Computed values

Ca3Pd9B2Ge (P-3), Cd substituting for Ca (12-fold site), 1 in 9
functional: PET-OMAD-S (machine-learned potential)
ΔE_sub: 1.01 eV

TiV2Mo (F-43m)
functional: PET-MAD-S 1.6 (machine-learned potential)
Hill shear modulus: 29.05 GPa
VRH Young's modulus: 81.84 GPa
C11: 199.5 GPa
C12: 124.2 GPa
C44: 24.40 GPa
ν_VRH: 0.409

Ba2SrMg (P4mm), neutral barium vacancy (13-fold site), supercell of 32 atoms
functional: mBEEF
DOS within ~0.4 eV of EF: 1.298 states/eV per atom

In4AlAs2Sb3 (Imm2)
functional: N12-SX
calculated band gap: 0.51 eV

Ti3MoN2 (C2/m), (110)-oriented surface, thickness t = 11.3 Å
functional: r2SCAN+SOC
workfunction: 3.34 eV

wadsleyite (Mg2SiO4), manganese substituting for silicon, substituted fraction x = 1/8
functional: HISS
remark: doubtful: the cell isn't fully relaxed
calculated largest Eg near the Fermi energy: 3.805 eV
calculated ε(lowest unoccupied) − ε(highest occupied): 3.805 eV
net spin magnetic moment per cell: 3 Bohr magnetons
highest spin magnetic moment among all atomic sites: 2.525 Bohr magnetons
experimental value: undoped Mg2SiO4 (forsterite, Pnma): optical gap = 7.5 eV (single crystal, onset of absorption, possibly excitonic, band gap may be higher, optical transmission)

YMoN3 (C2/c), tantalum substituting for molybdenum, substituted fraction x = 1/8
functional: DSH
calculated ε(lowest unoccupied) − ε(highest occupied): 1.685 eV
net spin magnetic moment per cell: 1 Bohr magnetons
highest spin magnetic moment among all atomic sites: 0.637 Bohr magnetons

NbPdSi (Pnma)
functional: TM
DOS within ~0.4 eV of EF: 0.563 states/eV per atom

GeS2 (I-42d)
functional: HSE06
calculated largest Eg near the Fermi energy: 3.790 eV
calculated ε(lowest unoccupied) − ε(highest occupied): 3.790 eV
experimental value: GeS2 (phase not stated): band gap = 3.4 eV

Ba2PtPdGa6 (R-3m), neutral palladium vacancy, 40-atom supercell, referenced to the pure elements
functional: PET-OMAD-S (machine-learned potential)
E_form: 1.47 eV

Ti5Si (Cmmm), molybdenum substituting for titanium (site 1 of 3), substituted fraction x = 1/30
functional: r2SCAN
unit-cell parameter a: 3.981 Å
cell length b: 12.07 Å
unit-cell parameter c: 4.000 Å
average bond length at the dopant site (12 nearest neighbors): 2.784 Å
relative change in mean atomic volume: -0.583 %

TiRu2Al (P4/mmm), neutral Al-on-Ti antisite, 32-atom cell, from the pure elements
functional: r2SCAN
E_form: 0.16 eV

Bi5SbS3Te6 (Cm), free-standing 2D crystal, 2-layer-thick film
functional: rVV10
remark: doubtful: the gap is so narrow that the bands may be inverted
electron band mass: 0.12 m₀

PdNb2Se6 (C2/m), arsenic substituting for selenium (site 2 of 3), substituted fraction x = 1/30
functional: rev-vdW-DF2
remark: doubtful: it includes the strain energy of another functional's geometry
ΔE_sub: 1.27 eV

Y8ZnAl2 (C2/m)
functional: r2SCAN
E_f: -0.23 eV per atom

MgZnPb6S6Se2 (Imm2)
functional: r2SCAN
calculated band gap: 0.40 eV

Nb3MoAl2C2 (P3m1), (11-20) surface, 4.6 Å film
functional: PBEsol
surface formation energy: 2.80 J m-2

Mg2IrCuO6 (R3), nickel substituting for copper, substituted fraction x = 1/4
functional: r2SCAN+rVV10
spin polarisation near the Fermi level: 21.06 %
net spin magnetic moment per cell: 0.711 Bohr magnetons
highest spin magnetic moment among all atomic sites: 1.287 Bohr magnetons

Na2LiTlCl6 (R3), neutral sodium vacancy (site 1 of 2), 40-atom supercell, referenced to the pure elements
functional: PBEsol
remark: doubtful: the cell's symmetry or starting geometry may have kept it from a lower structure
E_form: 5.05 eV

MgSnO2 (Aem2), neutral oxygen interstitial, supercell of 32 atoms
functional: RS-DDH
calculated ε(lowest unoccupied) − ε(highest occupied): 1.037 eV

CuIrS2 (P2/m)
functional: MACE-MPA-0 (machine-learned potential)
remark: without LO-TO splitting
maximum zone-center phonon frequency (no LO-TO splitting): 382 1/cm

Au5In (P2/m), (110)-oriented surface, thickness t = 11.4 Å
functional: HSE06
remark: doubtful: the cells may differ in a second way, such as a distortion that only some of them made, so their differences needn't come from the stated change
DOS within ~0.2 eV of EF: 0.221 states/eV per atom

NaGdS2 (R-3m), neutral sodium vacancy, 28-atom supercell, referenced to the pure elements
functional: HSE06
remark: doubtful: it includes the strain energy of another functional's geometry
E_form: 4.09 eV

Cs2PbF6 (P-3m1), (11-20)-oriented surface, thickness t = 9.6 Å
functional: HSE06
average nearest-neighbor distance: 2.273 Å
slab thickness d between the centres of the outermost atoms: 9.237 Å
shortest interatomic distance d_min: 2.027 Å